According to r2SCAN, the (100) orthorhombic ZnAlNO surface (Pca2$_1$, #29) (11.0 Å slab) has a calculated smallest direct gap of 2.234 eV.

At the GW (G0W0@PBEsol) level, a nanosheet of trigonal Mg$_2$Al$_2$Se$_5$ (P$\bar{3}$m1, #164) (2 layers thick) shows a calculated smallest direct gap of 2.744 eV.

According to HSE06, Mg3Zn3S5Se (Cm) has a calculated smallest direct gap of 3.623 eV and a hole mass (harmonic mean over directions) of 0.518 m_e.

At the N12-SX level, the (010) monoclinic Mg$_2$Nb$_2$O$_7$ surface (C2/m, #12) (4.4 Å slab) shows a calculated smallest direct gap of 5.455 eV.

At the SOGGA level, the (11$\bar{2}$0) rhombohedral K$_3$LaBr$_6$ surface (R$\bar{3}$, #148) (4.1 Å slab) shows a calculated smallest direct gap of 2.600 eV.

According to SCAN+rVV10, the (11$\bar{2}$0) trigonal SrSnTeO$_6$ surface (P312, #149) (10.7 Å slab) has a calculated smallest direct gap of 2.254 eV.

According to HSEsol, the (100) surface of Na4TlI5 (Immm) (9.1 Å film) has a calculated smallest direct gap of 3.689 eV.

According to HSE06, the (110) monoclinic AuAlS$_2$ surface (P2/c, #13) (12.6 Å slab) has a calculated smallest direct gap of 1.937 eV.

At the HISS+SOC level, a 2D form of TaGaOCl₄ (C2) (2 layers) shows a calculated smallest direct gap of 3.402 eV and a hole mass (harmonic mean over directions) of 0.671 m_e.

At the LDA level, the (100) tetragonal TlInF$_3$ surface (I4/mmm, #139) (8.6 Å slab) shows a calculated smallest direct gap of 2.572 eV.

At the PBEsol level, the (100) surface of PbSn4S5 (I4) (13.7 Å film) shows a calculated smallest direct gap of 0.407 eV.

According to HISS, the (100) tetragonal Cs$_2$GeCl$_5$Br surface (I4mm, #107) (7.3 Å slab) has a calculated smallest direct gap of 4.058 eV.

According to HISS, a (11$\bar{2}$0) thin film of MgTi$_3$O$_6$ (thickness ≈ 8 Å, indices referred to the ordered cell, N substituted for the outermost O) has a calculated smallest direct gap of 2.698 eV.

At the optPBE-vdW level, the (010) surface of Ti2N2S (Cmc21) (8.9 Å film) shows a calculated smallest direct gap of 1.588 eV.

At the HSE06 level, the (010) monoclinic In$_3$SbS$_6$ surface (P2$_1$/m, #11) (7.7 Å slab) shows a calculated smallest direct gap of 2.851 eV.

At the SCAN level, a nanosheet of rhombohedral platinum(IV) sulfide (R$\bar{3}$m, #166) (3 layers thick) shows a calculated smallest direct gap of 1.659 eV.